DFT results

Calculations on a substrate-free Hf0.5Zr0.5O2 film with a thickness of 6 cation layers, cut parallel to the (010) plane of the polar Pca21 crystal (polar c axis, layer-by-layer Hf/Zr ordering, 2 adsorbed HCl per face per 27 Å² surface unit cell) with LDA on r²SCAN+rVV10 geometries (remark: not checked against measurements; the bare film is only metastable) yield an average adsorption energy E_ads per HCl molecule, referenced to the clean slab (negative if favourable) of -2.144 eV.
With HSE06 on r²SCAN+rVV10 geometries, we obtain for a free-standing (010) film of 6 cation layers cut from polar orthorhombic (Pca21) ZrO2 (polar axis c, with 1 H2O taken up on each face per 27 Å² cell) (remark: the same calculation in r2SCAN+rVV10 missed its lab check; the bare film is only metastable) an average adsorption energy E_ads per H2O molecule, referenced to the clean slab (negative if favourable) of -1.665 eV.
Calculations on a substrate-free HfO2 film with a thickness of 8 cation layers, cut parallel to the (101) plane of the polar Pca21 crystal (polar direction c, strained +3% along both in-plane directions, compensating ions added per 39 Å² cell: 1 OH⁻ on the positive side, 1 H⁺ on the negative side) with HSE06 on r²SCAN+rVV10 geometries (remark: not checked against measurements; the bare film is only metastable) yield an adsorption energy ΔE_ads of H2O on the bare slab, normalized per pair of surface charges added (negative if stabilizing) of -2.451 eV.